First-principles data

formula	symmetry	case	theory	remark	substitution energy [eV]
trigonal In7GaP6As2	P3m1	Pb substituting for In (site 7 of 7), 1 out of 21	DFT-HSE06	doubtful	1.77
GeSi5	Pm	As substituting for Ge, 1 in 8	DFT-r2SCAN	doubtful	0.48